Formula & Space group & Case & Method & Remark & Result \\
\hline
manganese monoselenide (MnSe) & P6$_3$/mmc & (10$\bar{1}$0) surface, 13.1 Å slab & PBEsol & not the ground state & DOS within ~0.2 eV of E$_F$ 0.638 states/eV per atom; spin polarization near E$_F$ 10.54 %; largest on-site spin moment 3.742 μ_B \\
MoTaCN & P3m1 & - & PBE & - & DOS within ~0.2 eV of E$_F$ 0.277 states/eV per atom; avg. Fermi velocity v$_F$ 3.595 10⁵ m/s \\
SnInAg & P3m1 & (11$\bar{2}$0) surface, 6.9 Å slab & LDA & - & DOS within ~0.2 eV of E$_F$ 0.337 states/eV per atom \\
Ru$_2$LaP$_2$ & I4/mmm & - & PBEsol & - & DOS within ~0.2 eV of E$_F$ 0.490 states/eV per atom \\
Ni$_2$GeSi & P2$_1$/m & - & RPBE & - & DOS within ~0.2 eV of E$_F$ 0.289 states/eV per atom \\
TaTiCN & R3m & (11$\bar{2}$0) surface, 4.6 Å slab & r²SCAN & - & DOS within ~0.2 eV of E$_F$ 0.447 states/eV per atom \\
PdPtSbBi & P3m1 & (11-20) surface, 4.2 Å film & PBEsol & - & DOS within ~0.2 eV of E$_F$ 0.476 states/eV per atom \\
Bi$_2$In$_2$Eu & P$\bar{3}$m1 & - & r²SCAN & doubtful & DOS within ~0.2 eV of E$_F$ 0.357 states/eV per atom; spin polarization near E$_F$ 24.90 % \\
TaTiGe$_2$Si$_2$ & C2 & - & r²SCAN & - & DOS within ~0.2 eV of E$_F$ 0.269 states/eV per atom \\
Z-phase CrNbN & - & (100) surface, 4.5 Å slab & PBE & doubtful & DOS within ~0.2 eV of E$_F$ 0.853 states/eV per atom \\
InLi & Pm$\bar{3}$m & (110) surface, 4.7 Å slab & PBEsol & - & DOS within ~0.2 eV of E$_F$ 0.314 states/eV per atom \\
Zn$_2$CuNi & Pmmm & - & r²SCAN & - & DOS within ~0.2 eV of E$_F$ 0.381 states/eV per atom; avg. Fermi velocity v$_F$ 6.957 10⁵ m/s \\